Relaxed structures from a DFT study of Cd on Zn's site at the threading screw (c-type) dislocation in ZnO (P63mc)

They can include metastable forms and reference structures, such as a clean host or a free molecule. Learned potentials proposed many of the starting structures, and made any amorphous part.

The defect in the dipole's cell (CdO336Zn335, charge -2), relaxed in r2SCAN:
672
Lattice="17.7143 -19.567 2.6031 20.9673 19.567 -2.603 0 0 10.4225" pbc="T T T"
O 27.649 12.12 -1.485
O 18.052 12.105 -1.404
O 16.466 14.876 -1.417
O 21.235 12.129 -1.267
O 24.446 12.13 -1.294
O 19.621 14.963 -1.173
Zn 14.757 10.24 -1.062
O 22.839 14.953 -1.106
Zn 27.702 10.238 -0.907
Zn 16.383 12.996 -0.873
O 21.217 17.77 -0.853
Zn 26.094 7.433 -0.768
Zn 16.397 7.48 -0.85
Zn 18.006 10.241 -0.793
Zn 19.614 7.44 -0.662
Zn 21.229 10.25 -0.674
Zn 24.467 10.247 -0.711
Zn 26.09 13.043 -0.701
Zn 19.606 13.062 -0.655
Zn 17.994 4.653 -0.571
Zn 22.856 7.446 -0.634
Zn 22.845 13.049 -0.597
Zn 17.967 15.864 -0.579
Zn 24.498 4.642 -0.522
Zn 21.239 4.655 -0.467
Zn 21.217 15.845 -0.417
Zn 19.632 1.881 -0.221
Zn 22.883 1.877 -0.205
O 5.12 4.65 -0.107
O 32.241 1.883 -0.027
Zn 1.856 0.903 0.086
Zn 5.103 0.891 0.095
Zn 37.273 0.898 0.112
O 8.299 4.771 0.092
Zn 14.602 -0.885 0.194
Zn 24.45 -0.884 0.154
Zn 8.305 0.847 0.194
Zn 33.916 0.902 0.188
O 9.764 2.124 0.175
O 34.02 4.653 0.217
O 29.086 -2.135 0.339
Zn 27.652 -0.813 0.312
O 9.989 7.455 0.428
Zn 16.347 -3.66 0.53
Zn 6.721 3.663 0.505
O 11.455 -4.644 0.623
Zn 26.06 -3.656 0.582
O 11.645 4.643 0.61
O 11.595 10.256 0.577
O 30.964 -4.651 0.705
O 30.796 4.645 0.699
Zn 30.876 -1.504 0.798
Zn 11.537 1.533 0.755
O 13.214 7.463 0.793
Zn 13.13 -3.585 0.866
Zn 32.47 3.575 0.913
Zn 9.826 3.918 0.931
Zn 8.278 6.574 0.865
O 29.241 7.447 0.923
O 14.812 10.268 0.919
Zn 27.606 -6.58 0.966
O 8.277 -4.616 1.094
Zn 29.158 -3.929 1.077
O 32.776 -1.967 1.083
O 13.445 1.992 1.086
O 14.835 4.694 1.145
O 16.428 7.466 1.129
O 27.632 10.244 1.071
O 16.411 13.091 1.104
Zn 11.564 -6.497 1.249
O 9.952 -1.716 1.203
O 27.628 4.612 1.18
Zn 11.539 6.521 1.225
O 26.032 7.438 1.208
O 18.025 10.275 1.185
Zn 30.872 -6.526 1.33
O 29.316 1.694 1.301
O 19.616 7.437 1.316
O 22.828 7.444 1.346
O 21.223 10.27 1.305
O 24.431 10.271 1.268
O 19.619 13.105 1.324
O 26.037 13.09 1.28
Zn 9.951 -9.326 1.387
O 5.096 -4.616 1.405
O 17.997 4.609 1.409
Zn 30.917 6.483 1.352
Zn 13.14 9.335 1.392
O 22.826 13.088 1.382
O 18.005 15.934 1.402
Zn 9.97 -3.692 1.512
O 21.218 4.617 1.514
O 24.442 4.617 1.461
Zn 29.303 9.309 1.543
Zn 14.744 12.134 1.546
Zn 8.348 -6.513 1.619
O 6.706 -1.81 1.581
Zn 29.322 3.672 1.583
O 21.218 15.899 1.562
Zn 32.5 -3.797 1.673
O 3.489 -1.807 1.736
O 35.699 -1.758 1.664
O 16.358 1.769 1.672
O 26.058 1.81 1.654
Zn 13.147 3.823 1.661
Zn 27.698 6.504 1.717
Zn 14.756 6.584 1.661
Zn 16.37 9.347 1.707
O 19.596 1.805 1.761
O 22.839 1.809 1.777
Zn 26.065 9.308 1.809
Zn 17.98 12.137 1.83
Zn 27.664 12.08 1.755
Zn 16.344 14.944 1.784
Zn 17.976 6.518 1.91
Zn 19.6 9.321 1.894
Zn 22.835 9.325 1.934
Zn 24.45 12.123 1.937
Zn 6.755 -3.741 2.006
Zn 16.337 3.721 2.003
Zn 21.219 6.523 2.018
Zn 24.458 6.522 1.964
Zn 21.207 12.129 1.964
O 17.93 -0.993 2.096
O 21.205 -0.98 2.094
O 24.47 -0.983 2.142
O 1.86 0.986 2.07
O 5.126 0.985 2.083
O 37.267 1.006 2.097
Zn 26.097 3.743 2.075
Zn 19.571 14.938 2.06
Zn 22.825 14.915 2.124
Zn 3.501 -3.732 2.169
O 14.568 -1.05 2.228
O 8.351 1.013 2.194
O 33.899 1.085 2.227
Zn 19.588 3.733 2.189
Zn 22.841 3.734 2.208
O 27.709 -1.003 2.321
Zn 8.263 -0.927 2.275
Zn 33.995 -0.92 2.265
Zn 11.07 -0.649 2.256
Zn 14.635 0.958 2.293
O 19.579 -14.915 2.435
O 19.578 -3.752 2.38
O 22.832 -3.751 2.408
Zn 5.117 -0.956 2.439
Zn 30.433 0.631 2.36
Zn 27.621 0.944 2.361
Zn 21.19 17.699 2.375
O 16.31 -14.916 2.519
O 16.325 -3.754 2.509
Zn 1.872 -0.946 2.479
Zn 37.303 -0.936 2.463
Zn 17.965 0.947 2.465
Zn 21.215 0.952 2.504
Zn 24.463 0.961 2.497
O 6.747 3.755 2.495
O 17.958 -12.132 2.631
O 21.206 -12.121 2.606
O 19.585 -9.326 2.647
O 17.966 -6.529 2.619
O 21.204 -6.528 2.569
O 26.082 -3.751 2.572
O 24.422 -12.083 2.731
O 22.818 -9.309 2.684
O 24.454 -6.533 2.676
O 11.544 1.118 2.7
O 14.714 -12.116 2.816
O 16.35 -9.339 2.76
O 14.725 -6.573 2.822
Zn 19.571 -1.828 2.812
Zn 22.827 -1.825 2.84
O 30.923 -1.14 2.797
Zn 3.489 1.827 2.8
O 8.346 6.564 2.842
O 26.07 -9.336 2.876
O 27.679 -6.556 2.944
O 13.08 -3.799 2.854
Zn 16.296 -1.806 2.861
Zn 6.713 1.823 2.915
Zn 35.636 1.817 2.873
O 9.948 3.847 2.883
O 32.424 3.812 2.902
Zn 17.959 -15.884 3.002
Zn 21.198 -15.89 2.991
O 13.1 -9.32 3.022
O 29.282 -3.816 3.035
Zn 26.054 -1.818 2.982
O 9.987 9.315 3.03
O 11.465 -12.115 3.126
Zn 17.975 -4.622 3.131
Zn 21.199 -4.623 3.079
Zn 5.095 4.629 3.114
Zn 14.724 -15.904 3.163
Zn 19.589 -13.088 3.183
Zn 22.806 -13.088 3.236
Zn 19.594 -7.445 3.238
O 11.491 -6.509 3.229
Zn 24.425 -4.625 3.173
Zn 9.818 1.914 3.221
O 11.6 6.493 3.208
Zn 16.361 -13.092 3.283
Zn 17.99 -10.279 3.305
Zn 21.2 -10.265 3.273
Zn 22.806 -7.43 3.272
O 30.928 -6.501 3.313
Zn 14.776 -4.673 3.325
O 30.846 6.508 3.336
Zn 24.398 -10.236 3.398
O 9.882 -9.312 3.365
Zn 16.392 -7.462 3.357
Zn 13.196 -1.935 3.414
Zn 29.201 -1.882 3.352
Zn 8.252 4.677 3.397
Zn 34.124 4.672 3.377
O 13.205 9.29 3.372
Zn 13.139 -13.08 3.529
Zn 14.766 -10.263 3.489
Zn 26.009 -7.459 3.461
Zn 27.575 -4.67 3.49
O 9.766 -3.84 3.482
Zn 32.542 1.948 3.455
O 29.245 9.315 3.524
O 14.818 12.106 3.524
O 8.249 -6.549 3.599
O 32.512 -3.624 3.649
O 13.143 3.584 3.63
O 29.119 3.831 3.559
O 14.79 6.458 3.636
Zn 9.924 7.443 3.646
Zn 27.641 -10.244 3.654
Zn 13.165 -7.453 3.652
O 27.607 6.551 3.698
O 16.412 9.285 3.684
O 27.629 12.11 3.733
Zn 11.551 -10.27 3.798
Zn 29.25 -7.433 3.767
Zn 11.545 -4.622 3.821
O 26.021 9.325 3.788
Zn 11.539 10.255 3.811
O 18.032 12.107 3.805
O 16.455 14.919 3.756
Zn 30.839 -4.638 3.94
Zn 11.476 4.636 3.863
Zn 30.895 4.614 3.902
O 18.004 6.465 3.889
O 24.423 6.484 3.945
O 19.624 9.29 3.872
O 22.828 9.308 3.913
O 21.227 12.129 3.944
O 24.437 12.146 3.916
Zn 9.949 -7.457 4.016
O 6.677 -3.649 3.996
O 11.346 -1.38 3.972
O 16.376 3.646 3.981
O 21.219 6.483 3.996
Zn 13.123 7.438 4.041
O 19.616 14.954 4.042
O 3.464 -3.673 4.149
O 30.705 1.372 4.076
O 26.023 3.657 4.065
Zn 29.306 7.445 4.137
O 22.837 14.959 4.105
O 19.595 3.677 4.167
O 22.812 3.677 4.187
Zn 14.751 10.242 4.151
Zn 9.556 -2.142 4.35
Zn 32.287 -1.76 4.333
O 8.177 -0.793 4.257
O 34.035 -0.785 4.272
O 14.618 0.841 4.292
O 27.505 0.797 4.347
Zn 12.774 1.724 4.349
Zn 14.689 4.608 4.336
Zn 27.687 10.23 4.313
Zn 16.37 13.04 4.318
Zn 8.271 -4.763 4.375
O 5.056 -0.877 4.419
O 37.298 -0.874 4.441
O 17.941 0.891 4.442
Zn 28.906 2.129 4.425
Zn 16.351 7.432 4.357
Zn 26.047 7.478 4.449
Zn 17.982 10.237 4.411
O 21.211 17.767 4.357
O 1.85 -0.887 4.458
O 21.188 0.895 4.482
O 24.399 0.881 4.477
Zn 27.627 4.755 4.455
Zn 19.587 7.439 4.545
Zn 21.212 10.25 4.537
Zn 24.446 10.266 4.502
Zn 26.081 13.056 4.512
Zn 5.099 -4.654 4.631
Zn 17.941 4.64 4.642
Zn 22.829 7.454 4.579
Zn 19.594 13.052 4.555
Zn 22.833 13.055 4.616
Zn 17.961 15.846 4.645
Zn 21.2 4.659 4.743
Zn 24.441 4.659 4.688
O 16.354 -1.874 4.849
O 19.599 -1.873 4.794
O 22.856 -1.877 4.822
Zn 35.613 -1.84 4.833
O 3.524 1.876 4.782
Zn 16.244 1.855 4.803
Zn 21.212 15.844 4.792
Zn 6.673 -1.872 4.901
O 6.818 1.862 4.899
O 35.717 1.904 4.858
O 17.957 -15.804 4.982
O 21.21 -15.815 4.972
Zn 3.464 -1.879 4.974
O 26.133 -1.878 4.972
Zn 19.556 1.878 4.981
Zn 22.801 1.884 5.013
Zn 26.007 1.888 4.978
O 14.704 -15.798 5.141
O 17.969 -4.646 5.111
O 21.221 -4.649 5.059
O 5.154 4.643 5.097
O 19.596 -13.035 5.162
O 22.832 -13.031 5.217
O 19.598 -7.442 5.217
O 24.483 -4.652 5.157
O 10.148 1.88 5.153
O 16.347 -13.03 5.262
O 17.986 -10.254 5.283
O 21.217 -10.237 5.252
O 16.383 -7.48 5.334
O 22.842 -7.433 5.252
O 14.791 -4.768 5.305
Zn 17.982 -0.886 5.318
Zn 21.222 -0.895 5.323
Zn 1.891 0.903 5.299
Zn 5.15 0.892 5.311
Zn 37.336 0.901 5.321
Zn 17.946 -17.731 5.407
O 24.449 -10.228 5.375
O 26.082 -7.457 5.438
O 13.325 -2.121 5.389
O 29.457 -1.847 5.351
Zn 24.469 -0.887 5.371
Zn 14.782 -0.842 5.409
Zn 8.493 0.884 5.398
Zn 34.147 0.88 5.431
O 32.714 2.193 5.412
O 8.409 4.649 5.367
O 34.156 4.808 5.356
O 13.11 -12.988 5.503
O 14.733 -10.225 5.467
O 27.72 -4.665 5.462
Zn 27.743 -0.862 5.494
O 13.101 -7.452 5.635
Zn 19.601 -3.673 5.613
Zn 22.834 -3.68 5.637
O 10.004 7.443 5.626
Zn 19.587 -14.941 5.666
O 29.332 -7.459 5.748
Zn 16.367 -3.66 5.721
Zn 6.744 3.659 5.735
Zn 16.358 -14.942 5.758
Zn 21.202 -12.12 5.838
O 11.494 -10.251 5.78
Zn 17.996 -6.477 5.845
Zn 21.21 -6.478 5.804
O 11.446 -4.64 5.819
Zn 26.055 -3.667 5.824
O 11.636 4.641 5.836
O 11.597 10.243 5.79
Zn 17.991 -12.136 5.865
Zn 19.6 -9.3 5.879
Zn 22.808 -9.287 5.922
Zn 24.436 -6.479 5.912
O 30.959 -4.655 5.915
O 30.796 4.642 5.904
Zn 14.781 -12.111 6.035
Zn 24.396 -12.101 5.977
Zn 16.403 -9.331 5.994
O 9.877 -7.456 5.999
Zn 11.552 -1.533 5.967
O 13.203 7.44 6.018
Zn 26.035 -9.312 6.107
Zn 14.812 -6.574 6.074
Zn 13.264 -3.916 6.143
Zn 30.941 1.703 6.061
Zn 9.961 3.583 6.075
Zn 8.333 6.489 6.06
O 29.233 7.477 6.12
O 14.811 10.249 6.128
Zn 27.655 -6.508 6.163
Zn 29.266 -3.65 6.173
Zn 32.645 3.966 6.222
Zn 13.164 -9.324 6.251
O 9.644 -1.989 6.294
O 14.814 4.612 6.309
O 16.412 7.437 6.333
O 27.646 10.288 6.292
O 16.447 13.027 6.297
Zn 11.558 -12.131 6.368
Zn 11.553 -6.519 6.432
O 8.255 -4.69 6.351
O 32.55 -1.798 6.367
O 13.136 1.714 6.419
O 28.968 2.022 6.361
O 27.596 4.714 6.431
O 26.016 7.482 6.427
O 18.03 10.241 6.389
Zn 11.525 6.493 6.463
Zn 30.904 6.519 6.538
O 19.619 7.429 6.525
O 21.228 10.268 6.516
O 24.43 10.289 6.48
O 19.632 13.092 6.535
O 26.054 13.108 6.491
Zn 9.953 -9.329 6.595
Zn 30.858 -6.503 6.568
O 5.093 -4.602 6.612
O 17.996 4.614 6.626
O 22.829 7.446 6.559
Zn 13.142 9.316 6.601
O 22.837 13.094 6.594
O 18.031 15.924 6.633
Zn 13.12 3.689 6.726
O 21.223 4.616 6.724
O 24.44 4.618 6.668
Zn 14.756 12.119 6.74
Zn 32.48 -3.723 6.776
O 35.695 -1.794 6.825
O 16.384 1.811 6.8
Zn 14.744 6.509 6.834
Zn 29.311 9.337 6.758
O 21.242 15.899 6.771
Zn 8.336 -6.58 6.868
Zn 9.943 -3.821 6.869
O 6.731 -1.764 6.875
Zn 16.367 9.319 6.908
O 3.491 -1.799 6.956
Cd 30.707 -0.84 7.012
O 19.602 1.81 6.964
O 22.841 1.807 6.995
O 26.075 1.778 6.95
Zn 29.275 3.842 6.966
Zn 27.683 6.595 6.968
Zn 26.072 9.353 7.03
Zn 18.009 12.093 7.04
Zn 16.424 14.842 7.028
Zn 17.974 6.522 7.119
Zn 19.611 9.31 7.106
Zn 22.843 9.327 7.145
Zn 24.468 12.141 7.15
Zn 6.753 -3.717 7.207
Zn 16.336 3.741 7.224
Zn 21.222 6.521 7.23
Zn 24.461 6.524 7.177
Zn 21.225 12.125 7.176
O 17.964 -0.982 7.307
O 21.229 -0.978 7.306
O 1.886 0.986 7.282
O 5.16 0.998 7.296
O 37.31 0.995 7.307
Zn 26.096 3.733 7.28
Zn 19.607 14.924 7.269
Zn 22.852 14.921 7.335
O 17.983 -17.679 7.388
Zn 3.499 -3.726 7.387
O 14.738 -1.012 7.41
O 24.499 -0.991 7.355
O 34.093 1.013 7.415
O 8.524 1.053 7.432
Zn 19.592 3.736 7.395
Zn 22.845 3.734 7.425
Zn 8.453 -0.955 7.499
O 27.856 -1.028 7.528
Zn 34.049 -0.938 7.46
Zn 12.022 0.644 7.471
Zn 14.827 0.927 7.493
O 19.606 -14.913 7.646
O 22.847 -3.754 7.617
O 19.597 -3.747 7.594
Zn 27.802 0.997 7.603
Zn 21.236 17.699 7.586
O 16.353 -14.901 7.738
O 16.344 -3.752 7.711
Zn 1.866 -0.945 7.692
Zn 5.122 -0.943 7.665
Zn 37.284 -0.948 7.662
Zn 17.972 0.96 7.663
Zn 21.216 0.954 7.716
Zn 24.465 0.952 7.725
O 6.764 3.755 7.714
O 17.982 -12.124 7.843
O 21.227 -12.126 7.818
O 17.98 -6.528 7.826
O 21.217 -6.532 7.782
O 26.096 -3.746 7.802
O 19.6 -9.327 7.858
O 22.837 -9.323 7.899
O 24.46 -6.531 7.891
O 11.544 -1.121 7.915
O 30.869 1.155 7.944
O 14.764 -12.058 8.013
O 24.464 -12.129 7.952
O 16.373 -9.319 7.971
Zn 19.598 -1.822 8.029
Zn 22.851 -1.829 8.049
Zn 3.517 1.832 8.008
O 8.36 6.569 8.035
O 26.075 -9.349 8.084
O 14.747 -6.56 8.051
O 27.688 -6.582 8.138
O 13.142 -3.845 8.096
Zn 16.375 -1.82 8.134
Zn 6.794 1.807 8.064
Zn 35.715 1.818 8.145
O 10.01 3.798 8.064
Zn 17.987 -15.883 8.217
Zn 21.223 -15.889 8.201
O 13.106 -9.305 8.232
O 29.317 -3.819 8.161
Zn 26.122 -1.796 8.152
O 32.5 3.823 8.162
O 9.981 9.311 8.242
Zn 17.995 -4.623 8.333
Zn 21.215 -4.627 8.291
Zn 5.112 4.619 8.336
Zn 14.755 -15.891 8.355
Zn 19.606 -13.087 8.396
O 11.481 -12.097 8.353
Zn 19.605 -7.446 8.45
O 11.49 -6.488 8.415
Zn 24.438 -4.622 8.398
Zn 13.271 -1.913 8.438
Zn 32.603 1.847 8.449
O 11.598 6.505 8.444
Zn 16.38 -13.078 8.49
Zn 22.823 -13.098 8.452
Zn 18.003 -10.275 8.52
Zn 21.212 -10.27 8.485
Zn 22.817 -7.44 8.483
O 30.924 -6.512 8.548
Zn 8.313 4.669 8.535
O 30.848 6.486 8.52
Zn 24.417 -10.27 8.603
O 9.885 -9.281 8.576
Zn 16.415 -7.453 8.585
Zn 14.838 -4.674 8.611
Zn 27.62 -4.69 8.642
Zn 9.895 1.934 8.624
O 13.208 9.304 8.581
Zn 14.787 -10.22 8.707
Zn 26.016 -7.469 8.663
O 13.326 3.838 8.697
Zn 34.19 4.663 8.67
O 29.252 9.294 8.736
O 14.831 12.1 8.723
Zn 13.205 -12.972 8.764
O 8.301 -6.453 8.843
O 32.63 -3.816 8.756
O 9.946 -3.582 8.838
Zn 29.152 -1.999 8.816
O 14.843 6.546 8.815
Zn 27.643 -10.262 8.863
Zn 13.166 -7.436 8.853
O 29.295 3.586 8.925
O 27.659 6.464 8.941
Zn 9.921 7.442 8.868
O 16.433 9.317 8.888
Zn 11.552 -10.241 9.013
Zn 29.249 -7.447 8.986
Zn 11.545 4.618 9.035
O 26.045 9.296 9.006
Zn 11.535 10.244 9.02
Zn 11.614 -4.633 9.073
Zn 30.873 -4.622 9.127
Zn 30.976 4.614 9.146
O 18.026 6.476 9.101
O 19.64 9.289 9.085
O 22.841 9.302 9.124
Zn 9.968 -7.432 9.25
O 6.714 -3.641 9.185
O 30.984 -1.311 9.196
O 11.745 1.38 9.185
O 16.417 3.649 9.214
O 21.24 6.479 9.208
O 24.447 6.471 9.155
Zn 13.141 7.448 9.233
O 26.069 3.65 9.257
O 3.495 -3.671 9.365
O 19.633 3.676 9.375
O 22.852 3.676 9.403
Zn 29.33 7.426 9.369
Zn 8.399 -4.604 9.544
Zn 32.758 -2.035 9.513
O 8.469 -0.835 9.498
O 34.219 -0.772 9.464
O 14.918 0.792 9.475
Zn 6.739 -7.425 9.565
Zn 10.308 -1.722 9.557
O 5.146 -0.886 9.641
O 37.356 -0.869 9.643
O 27.841 0.85 9.595
O 18.041 0.88 9.643
Zn 29.743 1.695 9.609
Zn 13.537 2.14 9.565
Zn 27.756 4.606 9.631
Zn 14.82 4.76 9.592
O 1.895 -0.888 9.671
O 21.255 0.894 9.695
O 24.507 0.892 9.701
Zn 5.147 -4.632 9.845
Zn 6.841 -1.85 10.007
O 19.575 -1.871 10.011
O 22.841 -1.874 10.031
O 3.487 1.877 9.99
O 16.278 -1.862 10.118
O 26.097 -1.865 10.141
Zn 35.715 -1.85 10.104
O 6.734 1.878 10.053
Zn 16.42 1.872 10.122
Zn 26.203 1.859 10.078
O 35.603 1.873 10.133
O 17.973 -15.808 10.197
O 21.223 -15.81 10.181
Zn 3.526 -1.869 10.176
O 14.724 -15.808 10.345
O 17.941 -4.64 10.316
O 21.207 -4.646 10.271
O 19.593 -13.029 10.375
O 22.83 -13.04 10.43
O 19.581 -7.436 10.43
O 24.466 -4.649 10.377
O 12.948 -1.88 10.37
O 16.348 -13.023 10.471
O 17.969 -10.237 10.499
O 21.208 -10.236 10.464
O 22.828 -7.434 10.461
Zn 17.944 -0.89 10.535
Zn 21.206 -0.896 10.533
Zn 17.976 -17.735 10.625
O 24.434 -10.243 10.579
O 26.044 -7.495 10.641
O 16.341 -7.437 10.56
O 27.641 -4.774 10.622
O 14.683 -4.65 10.581
O 13.128 -13.006 10.739
O 14.728 -10.22 10.684
O 13.085 -7.446 10.833
Zn 19.583 -3.675 10.823
Zn 19.601 -14.936 10.877
Zn 22.822 -3.676 10.85
Zn 16.375 -14.936 10.958
Zn 21.205 -12.12 11.049
O 11.492 -10.253 10.99
O 29.319 -7.465 10.97
Zn 21.2 -6.476 11.014
Zn 17.99 -12.124 11.075
Zn 19.594 -9.295 11.091
Zn 22.804 -9.29 11.128
Zn 17.981 -6.469 11.064
Zn 24.425 -6.479 11.117
Zn 24.403 -12.118 11.175
Zn 16.387 -9.298 11.208
O 9.887 -7.448 11.226
Zn 14.793 -12.101 11.263
Zn 26.016 -9.341 11.319
Zn 14.755 -6.492 11.27
Zn 13.158 -9.309 11.464
Zn 11.555 -12.135 11.568
O 17.936 -17.686 12.607
